Calculated properties

[r2SCAN+rVV10] MgGaSbTe (R3m, No. 160), (01-15) surface (remark: may be polar): γ_surf = 0.67 J m-2
[DFT-r2SCAN] RbCuAu4 (P-6m2, No. 187), (11-21) surface: γ_surf = 0.68 J m-2
[DFT-r2SCAN] Co3Ga (P6_3/mmc, No. 194), (0001) surface: γ_surf = 1.52 J m-2
[DFT-r2SCAN] G-phase Hf6Pd16Si7, (210) surface: γ_surf = 1.90 J m-2